compound, space group, case, method, remark, result
IGZO, P2/m, "Mg at the Zn position, Ga/Zn row ordering, q = 0", DFT-r2SCAN, "such values missed their lab check, which had only other elements", initial-state Ga 2p binding-energy shift from the perfect crystal (mean over 2 atoms 3.1 Å from the defect's centre) 0.05 eV; initial-state Zn 2p binding-energy shift from the perfect crystal (one atom 3.2 Å from the defect's centre) 0.05 eV; initial-state Zn 2p binding-energy shift from the perfect crystal (mean over 2 atoms 3.3 Å from the defect's centre) 0.00 eV; initial-state Ga 2p binding-energy shift from the perfect crystal (mean over 4 atoms 3.3 Å from the defect's centre) -0.02 eV; initial-state In 3d binding-energy shift from the perfect crystal (one atom 3.6 Å from the defect's centre) -0.01 eV
amorphous SiO2 with 4.1 OH per nm², -, "bis(ethylcyclopentadienyl)ruthenium adsorbed on a full inhibitor layer of trimethoxy(propyl)silane (bound by Si(nPr)(OMe)3 + H* → SiC5H13O2* + CH4O; 2.8 per nm²), less one molecule per cell,, 1.45 nm² cell", r²SCAN+rVV10, not checked against measurements; one patch of a glass that a learned potential made; the slab has a lower form, molecular adsorption energy (negative if bound) -0.84 eV